First-principles data

formula & symmetry & functional & calculated electronic band gap [eV] \\
\hline
CuNBr & P2$_1$/c & r2SCAN+rVV10 & 2.36 \\
La$_2$InGaSe$_5$ & Cmc2$_1$ & hybrid DFT (HSE06) & 0.91 \\
SrGa$_2$Sb$_2$O$_7$ & R32 & hybrid DFT (HSE06) & 4.33 \\
MgHgSe$_2$ & R3m & hybrid DFT (HSE06) & 1.12 \\